DFT results

| formula | symmetry | system | theory | remark | midgap formation energy [eV] |
|---|---|---|---|---|---|
| Sr2BN2F | Pnma | Li on Sr's site, site 4c at 0.18 0.25 0.52, in the growth that favours it most | r²SCAN with HSE06 band edges | further charges may be stable | 1.87 |
| Al2Cu2S3Te | #5 | N on the S site, 2b lattice site, (x, y, z) = (0, 0.77, 0.5), growth limit where this defect forms most easily | r²SCAN with HSE06 band edges | - | 1.86 |
| AgLa3Se7Si | #173 | Mg on the La site, growth conditions giving the lowest defect formation energy | r²SCAN with HSE06 band edges | further charges may be stable | 0.84 |
| Au2O3 | #43 | Nd on the Au site, host decomposition products as atomic reservoirs | r²SCAN with HSE06 band edges | - | 1.44 |
| YScO3 | Pnma | interstitial H, in the growth that favours it most | r²SCAN with HSE06 band edges | further charges may be stable | 1.42 |
| CuGePS | #160 | Mg on the Cu site, growth conditions giving the lowest defect formation energy | r²SCAN with HSE06 band edges | - | 0.98 |
| SrAgSF | P4/nmm | Ag on Sr's site, in the growth that favours it most | r²SCAN with HSE06 band edges | The perfect crystal gains by a distortion that a defect or a carrier set off in another calculation, so it is probably unstable at 0 K, and these numbers are for the undistorted form | 1.36 |
| La2O9Se3 | #62 | Y on the La site, growth conditions giving the lowest defect formation energy | r²SCAN with HSE06 band edges | further charges may be stable | 0.48 |